First-principles data

α-cristobalite SiO₂(101) surface with 4.9 single silanol groups/nm², reaction O-TiBr3* + H2O → O-TiBr2(OH)* + HBr (co-reactant's ligand exchange; following O-H* + TiBr4 → O-TiBr3* + HBr; the grafted Ti is bonded to one O of the surface), simulation box cross-sectional area: 1.63 nm2; transition-state theory on rev-vdW-DF2//r2SCAN+rVV10 (remark: r2SCAN+rVV10 missed its lab check on barriers; the products lie above the transition state); log10 of the reaction rate per free site (s⁻¹) from the gas phase at 1 Torr and 100 °C 2.8; log10 of the reaction rate per free site (s⁻¹) from the gas phase at 1 Torr and 200 °C 2.2; log10 of the reaction rate per free site (s⁻¹) from the gas phase at 1 Torr and 300 °C 1.9; log10 of the reaction rate per free site (s⁻¹) from the gas phase at 1 Torr and 400 °C 1.7; decadic logarithm of the unimolecular rate constant (s⁻¹) for reaction of the adsorbed complex at 100 °C 3.3; decadic logarithm of the unimolecular rate constant (s⁻¹) for reaction of the adsorbed complex at 200 °C 5.1
Si(111), with one Br on each top Si atom, etch step (*Si)3SiBr + MeOH(g) → (*Si)3Si(OCH3) + HBr(g) (MeOH replacing Br), 1.15 nm² cell; transition-state theory on r2SCAN+rVV10 (remark: this method missed its lab check on barriers); log10 of the reaction rate per free site in s⁻¹ from the gas phase at 1 Torr and 25 °C -40.8; log10 of the reaction rate per free site in s⁻¹ from the gas phase at 1 Torr and 250 °C -23.4; log10 of the reaction rate per free site in s⁻¹ from the gas phase at 1 Torr and 600 °C -14.0; decadic logarithm of the barrier-crossing rate constant in s⁻¹ from the adsorbed state at 25 °C -34.7; decadic logarithm of the barrier-crossing rate constant in s⁻¹ from the adsorbed state at 250 °C -16.0; decadic logarithm of the barrier-crossing rate constant in s⁻¹ from the adsorbed state at 600 °C -6.1